Computed values

## Pbca HfO2 (210), a as the long axis, water chemical potential -1.0 eV referenced to the free H2O molecule's energy at 0 K, most stable termination found
r2SCAN+rVV10 results
remark: not checked against measurements
H2O coverage: 8.2 H2O per nm²

## Ni(PF3)4(ads) → Ni(PF3)3(ads) + PF3(ads) on δ-Ni2Si(100) with Ni termination, axes b < a < c
harmonic transition-state theory on RPBE//rev-vdW-DF2 results
remark: the barrier may be too low, as DFT didn't follow the whole path; no saddle, as the path falls straight to the products; a reactant or product has no intact minimum
log10 of the reactive sticking probability at 300 °C: -16.0

## amorphous SnO2, reaction Sn-O + CH3OH → Sn-OCH3 + H-O of one molecule with one Sn-O bond, at one 1.92 Å bond picked for a low transition state, with the attacked Sn bonded to 6 O, and the leaving O to 2 Sn at an angle of 140° to the bond, at the transition state
r2SCAN+rVV10 results
remark: a learned potential made the glass; other bonds change too; the attacked bond doesn't fully break
Sn–O distance (attacked atom to leaving atom): 2.05 Å
distance of the molecule's oxygen atom from the attacked tin atom: 2.41 Å
interatomic distance between the reacting molecule's O and the migrating H: 1.46 Å
distance between the leaving O and the transferred H: 1.05 Å

## splitting of surface-bound H2O2 into 2 surface-bound OH fragments on rhodium(111) with a pre-existing oxygen coverage of 11.9 atoms per nm², slab area 1.01 × 10⁻¹⁴ cm² per cell
optB88-vdW//rev-vdW-DF2 results
remark: the same calculation in rev-vdW-DF2 missed its lab check on clean surfaces' barriers; the clean surface's value is doubtful
ETS(covered) − ETS(clean), both relative to the gas phase: 0.27 eV

## amorphous InGaZnO_x (In/Ga/Zn molar ratio 3/2/1), O vacancy holding one H (charge 0; with one electron trapped on metals)
r2SCAN results
remark: not checked against measurements; a learned potential made the glass; such forms are almost never the stable ones; most sites may ionize in a larger cell; some sites have a separate and much higher structure than the next lower charge's
average overall EPR linewidth (standard deviation) from In, Ga and H hyperfine interactions for 14 sites: 233.9 mT
rms width of the whole ESR spectrum from In, Ga and H hyperfine splittings (smallest of 14 sites): 64.7 mT
largest overall EPR linewidth (standard deviation) from In, Ga and H hyperfine interactions across 14 sites: 525.6 mT
1σ scatter over 14 sites in the square root of the second central moment of the full ESR spectrum from In, Ga and H hyperfine splittings: 151.7 mT

## H interstitial in amorphous In-W-O (In:W = 14:1), number of atoms: 156, sample index: 2
DD-PBE0 + transition-state theory with r2SCAN prefactors results
remark: a learned potential made the glass; the activation energy is too high, to judge by measurements on In-Ga-Zn oxides
log10(D [cm²/s]) (q = +1, T = 100 °C): -14.8
log10(D [cm²/s]) (q = +1, T = 200 °C): -11.9
log10(D [cm²/s]) (q = +1, T = 300 °C): -10.0
log10(D [cm²/s]) (q = +1, T = 400 °C): -8.7

## SiMe3Cl adsorbed on chlorinated α-Al2O3(0001), with 5.1 terminal Cl and 5.1 bridging OH per nm², molecular adsorption, coverage 0.73 nm⁻²
r2SCAN+rVV10 results
remark: not checked against measurements
adsorbate binding energy Eb (more negative = stronger binding): -0.37 eV

## Al/Al(111), single adatom at a B-type step with alternating Al and Ag edge atoms
RPBE results
remark: the same calculation in r2SCAN+rVV10 missed its lab check on metal adatoms; the adatom is metastable, as it's lower once it enters or rearranges the surface; the added element's arrangement is assumed
E_ads at the step foot (vs. free atom, negative = bound): -2.816 eV

## Al3Sc (Pm-3m), Be_Al defect, chemical-potential range limited by precipitation of the pure elements or by vacancies forming spontaneously, without other compounds as competing phases
r2SCAN results
remark: not checked against measurements
dissolution energy of Be from bulk Be (Al-rich): 0.72 eV
dissolution energy of Be from bulk Be (Sc-rich): 0.06 eV

## amorphous Ga-Zn oxide (Ga:Zn = 1:1), O atom (bonded to 2 Ga and 1 Zn; 3.99 Å from the defect) at interstitial H (charge +1; as a hydroxyl; nearest metals Ga at 2.3 Å, Ga at 2.3 Å, Zn at 2.4 Å, Ga at 2.7 Å and Zn at 3.0 Å)
r2SCAN results
remark: such values missed their lab check; a learned potential made the glass; includes a lasting rearrangement of the glass
electric quadrupole coupling constant C_Q of the O-17 nucleus: 4.37 MHz
ηQ: 0.79

## additional nickel atom in the amorphous TiSi2O6 matrix, defect charge +3, energetically preferred site of each cell, arithmetic mean over cells
r2SCAN results
remark: a learned potential made the glass; charge or spin leaves the guest in some cells; an electronic state is unsure
q_Bader(Ni): 1.41 e
M_tot: 2 Bohr magnetons

## otherwise H-covered Si(001)-2×1, band of the antisymmetric deformation of CH3 bonded to Ge (2 modes per cell) at the reacting site after the step SiH3CH3(g) → SiH3* + CH3* (at neighbouring atoms of two dimers in one row (bare Ge and bare Ge)), 2.4 nm² cell
PBEsol results
remark: not checked against measurements; the product may have lower forms
IR intensity per cell with the field normal to the surface: 1.8 km/mol